An O atom (bonded to 1 Ga and 2 Zn; 3.27 Å from the defect) at an O vacancy (charge 0; the missing O was bonded to 2 Ga and 1 Zn; nearest metals Zn at 1.4 Å, Ga at 1.7 Å, Ga at 3.0 Å, Ga at 3.1 Å and Ga at 3.4 Å) in amorphous Ga-Zn oxide (Ga:Zn = 1:1) was studied in HSE06 on r2SCAN geometries (remark: such values missed their lab check; a learned potential made the glass), where its ¹⁷O quadrupolar coupling constant C_Q equals 5.13 MHz.

Within LAK on r2SCAN geometries, an O atom (bonded to 3 Ga; 1.46 Å from the defect) at an O vacancy (charge +2; the missing O was bonded to 3 Ga; nearest metals Ga at 1.7 Å, Ga at 2.1 Å, Ga at 2.2 Å, Ga at 2.5 Å and Ga at 3.3 Å) in amorphous In-Ga-O with In:Ga = 1:5 (remark: such values missed their lab check; a learned potential made the glass) is found to have a ¹⁷O quadrupolar coupling constant C_Q of 5.34 MHz.

An O atom (bonded to 3 In and 1 Zn; 2.94 Å from the defect) at an O vacancy (charge +2; the missing O was bonded to 3 In and 1 Zn; nearest metals Zn at 2.2 Å, In at 2.4 Å, In at 2.5 Å, In at 2.6 Å and In at 3.0 Å) in amorphous mixed oxide of indium, gallium and zinc in the atomic proportions 5:1:3 was studied in r²SCAN (remark: such values missed their lab check; a learned potential made the glass; the sign means little, as η is near 1), where its ¹⁷O quadrupolar coupling constant C_Q equals 1.78 MHz and its asymmetry parameter η of the electric field gradient tensor equals 0.97.

An O atom (bonded to 2 In and 1 Ga at 1.87 to 2.20 Å) in amorphous In-Ga-Zn oxide (In:Ga:Zn = 1:3:2) (defect-free, quenched sample 8) was studied in r2SCAN with semicore states (remark: such values missed their lab check; a learned potential made the glass), where its ¹⁷O quadrupolar coupling constant C_Q equals 3.96 MHz.

Within HSE06 on r2SCAN geometries, an O atom (bonded to 1 In and 2 Ga; 2.96 Å from the defect) at an O vacancy holding two H (charge +2; as one H on metal and a hydroxyl; the missing O was bonded to 1 In and 2 Ga; nearest metals Ga at 1.9 Å, In at 1.9 Å, Ga at 3.1 Å, Ga at 3.2 Å and Ga at 3.6 Å) in amorphous mixed oxide of indium, gallium and zinc in the atomic proportions 2:3:1 (remark: such values missed their lab check; a learned potential made the glass; includes a lasting rearrangement of the glass) is found to have a ¹⁷O quadrupolar coupling constant C_Q of 5.88 MHz.

Within r²SCAN, an O atom (bonded to 2 In; to 3 In without the defect; 1.59 Å from the defect) at interstitial H (charge -1; as a hydroxyl; nearest metals In at 2.6 Å, In at 2.6 Å, In at 2.9 Å, In at 3.2 Å and In at 3.5 Å) in amorphous In-Ga-O with In:Ga = 3:1 (remark: such values missed their lab check; a learned potential made the glass; metals trap two of the electrons, and in HSE06 such forms are almost never as stable as charge +1; the sign means little, as η is near 1) is found to have a ¹⁷O quadrupolar coupling constant C_Q of 3.36 MHz and an asymmetry parameter η of the electric field gradient tensor of 0.92.

Within r²SCAN, an O atom (bonded to 3 Zn; 2.94 Å from the defect) at an O vacancy holding one H (charge -1; as H on metal; the missing O was bonded to 1 Ga and 2 Zn; nearest metals Ga at 1.5 Å, Zn at 1.5 Å, Zn at 1.9 Å, Zn at 3.1 Å and Zn at 3.2 Å) in amorphous Ga-Zn-O with Ga:Zn = 1:5 (remark: such values missed their lab check; a learned potential made the glass; it may ionize in a larger cell; metals trap two of the electrons, and in HSE06 such forms are almost never as stable as charge +1) is found to have a ¹⁷O quadrupolar coupling constant C_Q of 2.24 MHz and an asymmetry parameter η of the electric field gradient tensor of 0.44.

Within HSE06 on r2SCAN geometries, an O atom (bonded to 2 Ga and 2 Zn; 2.82 Å from the defect) at interstitial H (charge -1; as a hydroxyl; nearest metals Ga at 2.4 Å, Zn at 2.5 Å, Zn at 2.5 Å, Ga at 2.6 Å and Ga at 2.7 Å) in amorphous Ga-Zn-O with Ga:Zn = 5:1 (remark: such values missed their lab check; a learned potential made the glass; metals trap two of the electrons; includes a lasting rearrangement of the glass; the sign means little, as η is near 1) is found to have a ¹⁷O quadrupolar coupling constant C_Q of 3.13 MHz.

An O atom (bonded to 4 In; 2.88 Å from the defect) at an O vacancy (charge 0; the missing O was bonded to 4 In; nearest metals In at 1.7 Å, In at 2.2 Å, In at 2.3 Å, In at 2.6 Å and In at 3.8 Å) in amorphous In2O3 was studied in HSE06 on r2SCAN geometries (remark: such values missed their lab check; a learned potential made the glass; it may ionize in a larger cell; includes a lasting rearrangement of the glass), where its ¹⁷O quadrupolar coupling constant C_Q equals 2.16 MHz.

Within LAK on r2SCAN geometries, an O atom (bonded to 3 In and 1 Ga; 2.52 Å from the defect) at interstitial H (charge -1; as a hydroxyl; nearest metals Zn at 2.3 Å, In at 2.6 Å, In at 2.6 Å, Zn at 2.9 Å and In at 3.0 Å) in amorphous mixed oxide of indium, gallium and zinc in the atomic proportions 4:1:1 (remark: such values missed their lab check; a learned potential made the glass; it may ionize in a larger cell; metals trap two of the electrons, and in HSE06 such forms are almost never as stable as charge +1; the sign means little, as η is near 1) is found to have a ¹⁷O quadrupolar coupling constant C_Q of -2.70 MHz.

An O atom (bonded to 2 In, 1 Ga and 1 Zn; 2.75 Å from the defect) at an O vacancy holding two H (charge 0; as two H on metals; the missing O was bonded to 1 In and 3 Zn; nearest metals Zn at 1.8 Å, In at 1.9 Å, Zn at 2.0 Å, Zn at 3.2 Å and Zn at 3.2 Å) in amorphous InGaZnO4 of low density (4.75 g/cm³) was studied in HSE06 on r2SCAN geometries (remark: such values missed their lab check; a learned potential made the glass; includes a lasting rearrangement of the glass), where its ¹⁷O quadrupolar coupling constant C_Q equals 3.61 MHz.

An O atom (of a hydroxyl; neighbours Zn at 1.96 Å (which has 4 O), In at 2.18 Å (6 O); H at 0.979 Å; 0.98 Å from the defect) at interstitial H (charge +1; as a hydroxyl; nearest metals Zn at 2.4 Å, Zn at 2.5 Å, In at 2.6 Å, Zn at 2.6 Å and Zn at 3.0 Å) in amorphous In-Zn-O with In:Zn = 2:1 was studied in LAK on r2SCAN geometries (remark: such values missed their lab check; a learned potential made the glass), where its ¹⁷O quadrupolar coupling constant C_Q equals -5.82 MHz and its asymmetry parameter η of the electric field gradient tensor equals 0.58.

An O atom (bonded to 2 In and 1 Ga at 1.84 to 2.14 Å) in amorphous In-Ga-O with In:Ga = 1:1 (defect-free, quenched sample 7) was studied in r2SCAN with semicore states (remark: such values missed their lab check; a learned potential made the glass), where its ¹⁷O quadrupolar coupling constant C_Q equals 5.28 MHz.

Within r²SCAN, an O atom (bonded to 1 In and 2 Ga; 3.73 Å from the defect) at interstitial H (charge -1; as a hydroxyl; nearest metals Ga at 2.4 Å, Ga at 2.5 Å, Ga at 2.8 Å, In at 2.9 Å and In at 3.2 Å) in amorphous In-Ga-O with In:Ga = 1:2 (remark: such values missed their lab check; a learned potential made the glass; metals trap two of the electrons, and in HSE06 such forms are almost never as stable as charge +1; includes a lasting rearrangement of the glass) is found to have a ¹⁷O quadrupolar coupling constant C_Q of 4.80 MHz and an asymmetry parameter η of the electric field gradient tensor of 0.73.

Within LAK on r2SCAN geometries, an O atom (bonded to 1 Ga and 2 Zn; 3.30 Å from the defect) at an O vacancy with one H 3.4 Å away (charge -1; as H on metal; the missing O was bonded to 1 Ga and 3 Zn; the metals nearest to the vacant site are Zn at 1.5 Å, Ga at 1.6 Å, Zn at 2.8 Å, Zn at 3.3 Å and Zn at 3.4 Å) in amorphous mixed oxide of indium, gallium and zinc in the atomic proportions 1:1:2 (remark: such values missed their lab check; a learned potential made the glass; metals trap two of the electrons, and in HSE06 such forms are almost never as stable as charge +1) is found to have a ¹⁷O quadrupolar coupling constant C_Q of 4.80 MHz.

Within LAK on r2SCAN geometries, an O atom (bonded to 3 Ga at 1.83 to 2.08 Å) in Ga₂O₃ (amorphous) (defect-free, quenched sample 8) (remark: such values missed their lab check; a learned potential made the glass; the sign means little, as η is near 1) is found to have a ¹⁷O quadrupolar coupling constant C_Q of -4.96 MHz.